crystal	space group	system	theory	remark	result
bare m-HfO2(001) surface	-	surface Hf atom (bonded to 6 O, and to O of the adsorbate; 1.2 Å below the adsorbate-free surface's top heavy atom) beside intact adsorbed CoCp(CO)2, surface concentration Γ = 0.95 nm⁻²	r²SCAN ΔSCF on r²SCAN+rVV10 geometries	its lab check passed, but had no case like this; the surface is metastable, as it has a lower form; a bond of the surface opens; less sure, as electrons probably drifted into a level that the hole pulls down; less sure for a transition metal in a compound	Hf 4f7/2 chemical shift referenced to the substrate's own Hf 4f7/2 line -0.12 eV; ΔBE_final(Hf 4f7/2) vs. substrate peak 0.07 eV
rhombohedral barium titanate	-	substitutional Ni impurity at the Ba site	HSE06	-	r_min(Ni–O), charge state q = +2 1.77 Å; off-centre displacement of the Ni atom at charge +2 1.45 Å; r_min(Ni–O), charge state q = +1 1.80 Å; off-centre displacement of the Ni atom at charge +1 1.47 Å; r_min(Ni–O), charge state q = 0 1.95 Å; off-centre displacement of the Ni atom at charge 0 1.23 Å
MoSi2 (molybdenum disilicide)	I4/mmm	suspended (101)-oriented film, 1.19 nm in thickness,, 12 atomic planes, both sides ending in Si 0.99 Å above the adjacent Mo plane as cut, ordered F overlayer adsorbed on the upper side at 7.4 atoms nm⁻², current in the [010] direction at 300 K	r²SCAN	not checked against measurements	ballistic conductance per unit width for a Fermi level shift of -0.2 eV 5.56 G₀/nm; ballistic conductance per unit width for a Fermi level shift of -0.1 eV 4.79 G₀/nm; ballistic conductance per unit width for a Fermi level shift of +0.1 eV 3.81 G₀/nm; ballistic conductance per unit width for a Fermi level shift of +0.2 eV 3.18 G₀/nm
a-In–Ga–Zn–O with cation ratio In:Ga:Zn = 1:3:6	-	metal with a share of the trapped electrons at interstitial H (charge -1; with two electrons trapped on metals)	r²SCAN ΔSCF	not checked against measurements; a learned potential made the glass; without the cell's charged background, about 0.2 eV higher per unit of positive charge; some sites may ionize in a larger cell; some sites include a lasting rearrangement of the glass; most sites are probably less stable than at charge +1	average Ga 2p binding energy shift for 11 sites occupied by Ga, with respect to the Ga average in the defect-free film -0.50 eV; lower end of the range of Ga 2p binding-energy shifts ΔE_b at 11 Ga sites (zero at the Ga mean of the film without defects) -0.91 eV; maximum ΔE_B(Ga 2p) over 11 Ga-occupied sites, referenced to the mean for Ga in the defect-free film -0.31 eV
diffusion of the pair of substitutional S and a vacancy on Ni sites along the (110) twin boundary in MnP-type NiSi	-	-	PBEsol	not checked against measurements	migration energy along [001] 2.15 eV; migration energy along [1-10] 2.15 eV; lowest-direction migration energy relative to bulk 0.17 eV; migration barrier in the easiest direction minus the bulk's, plus the segregation energy -0.67 eV
SiO2 film on the Si(001) substrate in model 3	-	Si atom (bonded to 1 H at 1.49 Å and 3 Si at 2.32 to 2.33 Å; bonded to the added H; 2.0 Å into the Si from the interface) at a Si vacancy with added H (charge -1; 3.0 Å into the Si from the interface) in a stack	HSE06	one small model of the interface; atoms move off their sites	q_IAO(Si) in the ground state -0.02 e
beta-gallium oxide	C2/m	Ge–H defect pair (Ge_Ga–H_i), charge 0, on the Ga site with 4 O at 1.84 to 1.87 Å, atom: O with 3 Ga at 1.85 to 1.95 Å, 2.3 Å from the defect	r²SCAN	-	ground-state partial charge on oxygen from Bader analysis -1.29 e; change in O Bader charge relative to the perfect crystal 0.01 e
bare InP(110)	-	surface P atom (bonded to 3 In, and to Si of the adsorbate; 0.4 Å below the adsorbate-free surface's top heavy atom) beside reacted SiH2I2 (split into H2ISi (on In and P) and I (on In)), coverage 0.68 per nm²	r²SCAN on r²SCAN+rVV10 geometries	other products may be lower	initial-state Bader charge of P (no core hole) -1.20 e; Bader charge on core-ionised P, counting the hole's positive charge -1.13 e
m-zirconia	-	Hf–Ti defect pair (Hf_Zr–Ti_Zr), charge -1, spin 1/2, about C1 symmetry, nucleus: O with 2 Zr at 2.01 to 2.12 Å and 1 Ti at 2.05 Å, 2.05 Å from the atom with the most spin	r²SCAN on HSE06 geometries	in a test radical the isotropic part was over 25% off the all-electron value	¹⁷O isotropic hyperfine coupling constant 2.51 MHz; axial component of the ¹⁷O hyperfine tensor, (A∥ − A_iso)/2 -1.56 MHz
attack of HF2⁻(aq) that breaks the Ti–O bond of Ti(OSiH3)2(OH)-OSiH3 (a cluster representing titanium silicate)	-	explicit solvation by 3 further H2O, 1 mol dm⁻³ etchant, mechanism in which the metal first coordinates the new ligand	ωB97M-V/SMD//B3LYP-D4	this method missed its lab check; rough, as its top isn't a saddle; the metal has fewer neighbors than in many solids, so may react far more easily than its film; the metal may hold too few waters; ωB97M-V's barriers on metals are below measured ones; forms with a further bridge, which can be much lower, were left out	effective activation Gibbs energy at 25 °C (maximum rise above the lowest preceding minimum, reactants included) 45.3 kJ mol⁻¹; log10 k (Eyring, per bond, k in s⁻¹, 25 °C, 1 M etchant) 4.9
RhSi (rhodium silicide)	Pnma	bound Cl–vacancy pair, with the vacancy on the Rh site,, Cl adjacent to 4 Si and 1 Rh, including the cost of creating the Rh vacancy, relative to gas-phase Cl2 and pure rhodium	PBEsol on rescaled r²SCAN geometries	not checked against measurements	solution energy without ZPE correction 3.97 eV; ZPE-corrected solution energy (ZPE from r2SCAN) 4.01 eV
hydrogenated amorphous silicon, with 10% H (modelled as H12Si108)	-	reaction Si-H + NH3 → Si-NH2 + H2 of one molecule with one Si-H bond, at one 1.5 Å bond picked for a low transition state, with the attacked Si bonded to H at 1.50, Si at 2.35, Si at 2.36 and Si at 2.38 Å, and the leaving H to 1 Si	r²SCAN+rVV10	not checked against measurements; a learned potential made the glass; other bonds change too; some cells of the glass have a lower form	pre-reactive complex energy relative to the separated reactants (free molecule and empty glass) -1.16 eV